Simulation summary

At the r2SCAN level, a Ga atom (bonded to 4 O at 1.81 to 1.97 Å) (the lower in coupling of 2 such) in InGaZnO4 quenched into the amorphous state at 3 K ps⁻¹ (defect-free, quenched sample 2) (remark: such values missed their lab check; a learned potential made the glass) shows a C_Q(⁷¹Ga) of -26.6 MHz and an electric field gradient asymmetry parameter of 0.87.